DFT results

We ran HSE on the point defect Xeᵢ⁰ in RaMnTeO₆ (P312) (relative to the pure elements, supercell of 27 atoms) (remark: doubtful: it includes the strain energy of another functional's geometry) and found that its formation energy is 4.86 eV.
We ran HSE on the point defect v_Ge⁰ (site 3 of 4) in Sn₅Ge₄Si₇ (Pm) (relative to the pure elements, supercell of 32 atoms) (remark: doubtful: it includes the strain energy of another functional's geometry) and found that its formation energy is 0.82 eV.
When the point defect Se_Au⁰ in Cs₅AuO₂Se (P4/mmm) (relative to the pure elements, supercell of 36 atoms) is calculated with GGA-PBEsol, the formation energy is 0.06 eV.
We ran HSE on a neutral Si-on-C antisite (site 4 of 6) in Ge5Si3C6 (P1) (28-atom cell, from the pure elements) (remark: doubtful: it includes the strain energy of another functional's geometry) and found that its formation energy is 1.51 eV.
We ran r2SCAN+D4 on a neutral Hg-on-Te antisite in KNaHgTe2 (I-4m2) (25-atom cell, from the pure elements) and found that its formation energy is 1.30 eV.
We ran r²SCAN on a neutral Co-on-Ga antisite (9-fold site) in Zr3Co2Ga4 (P-6) (27-atom cell, from the pure elements) (remark: doubtful: a missing or small moment may come from starting with too little spin, or none) and found that its formation energy is 1.25 eV.
We ran SevenNet-l3i5 (machine-learned potential) on the point defect v_Al⁰ (site 5 of 5) in Mo₂NiAl₉ (P1) (relative to the pure elements, supercell of 36 atoms) and found that its formation energy is 1.34 eV.
When the point defect Sn_Au⁰ (site 3 of 4) in Au₉Ag₂Sn (P4/mmm) (relative to the pure elements, supercell of 24 atoms) is calculated with r²SCAN (remark: doubtful), the formation energy is -0.04 eV.